When one impact of a neutral 50 eV Ar atom on Si(100)-(2×1), with one F on each dimer atom (incident at 75° from the normal, on a line that passes 0.63 Å from F 1.5 Å above the top and 1.83 Å from F 1.5 Å above the top, slab at 0 K) is calculated with RPBE on r2SCAN geometries (remark: not checked against measurements; an atom too slow to escape was removed all the same; one trajectory, not a mean), the reaction energy for initial slab + free projectile → relaxed slab + outgoing species at rest is 8.10 eV.